DFT results

orthorhombic manganese molybdenum fluoride (Mn2MoF7) [C2221], (100) slab by DFT-r2SCAN -> surface energy σ 0.61 J m⁻²
trigonal Fe-Al compound Fe2Al [P-3m1] by r2SCAN+rVV10 -> highest magnetic moment on any atom 2.69 Bohr magnetons, volume magnetization μ_0M 1.51 T, absolute value of the spin polarization at E_F 60 %, ferromagnetic stabilization energy relative to the lowest competing magnetic order 38.2 meV per magnetic atom
hexagonal Ge3WN6 [P-6m2] by DFT-r2SCAN -> calculated minimum vertical gap between the valence and conduction bands 0.95 eV
orthorhombic scandium iridium hydride (ScIrH3) [Cmcm] by the RPA on formation and cohesion (on r2SCAN's orbitals) -> E_f (RPA) -0.54 eV atom⁻¹, RPA cohesive energy 4.17 eV atom⁻¹
Cs4Al4Si19 [R3c] by LAK -> enthalpy of formation -0.03 eV atom⁻¹
monoclinic titanium niobium phosphide (Ti3NbP5) [P21/m] by r2SCAN+rVV10 -> average volume per atom 15.7 Å³ per atom
RbTlFeCrVO5(PO4) [C2/m] by r2SCAN+U -> calculated band gap 1.74 eV
cubic lithium iron gallium oxide (LiFe4GaO8) [F-43m] by r2SCAN+U -> magnetization M 0.00 μB per atom [experiment: Li0.5Fe2Ga0.5O4 (alloy): saturation moment per atom = 0.4 μB (78 K, quenched from 900 °C)]